DFT results

According to r2SCAN + spin-orbit coupling, free holes in MgHgSeS [R3m] (remark: The undoped crystal's own electrons and holes change the coefficient by 10 μV/K or more up to 10¹⁸ per cm³ at 900 K, and the second set's often at heavier doping and lower temperature too. Those values hang on the gap, and on giving electrons and holes the same relaxation time. r2SCAN usually makes a gap too narrow. HSE06 gives these bands a gap of 1.12 eV) has a highest power factor over relaxation time (300 K) of 6.6 ×10¹⁰ W/(m K² s), a highest power factor over relaxation time (600 K) of 21 ×10¹⁰ W/(m K² s) and a highest power factor over relaxation time (900 K) of 36 ×10¹⁰ W/(m K² s).

According to r2SCAN + spin-orbit coupling, electrons in the conduction band of BaCa$_6$O(PO$_4$)$_4$ [R-3m] has a highest power factor over relaxation time (300 K) of 3.1 ×10¹⁰ W/(m K² s), a highest power factor over relaxation time (600 K) of 8.0 ×10¹⁰ W/(m K² s) and a highest power factor over relaxation time (900 K) of 13 ×10¹⁰ W/(m K² s).

At the HSE06 + spin-orbit coupling level, electrons in wurtzite CuI [P63mc] shows a highest power factor over relaxation time (300 K) of 1.8 ×10¹⁰ W/(m K² s), a highest power factor over relaxation time (600 K) of 4.9 ×10¹⁰ W/(m K² s) and a highest power factor over relaxation time (900 K) of 8.8 ×10¹⁰ W/(m K² s).

According to r2SCAN + spin-orbit coupling, free holes in rubidium hexacyanocobaltate(III) [P2$_1$/c] (remark: The holes are so heavy that they may hop rather than move in bands, which the calculation assumes) has a highest power factor over relaxation time (300 K) of 1.0 ×10¹⁰ W/(m K² s), a highest power factor over relaxation time (600 K) of 1.2 ×10¹⁰ W/(m K² s) and a highest power factor over relaxation time (900 K) of 1.0 ×10¹⁰ W/(m K² s).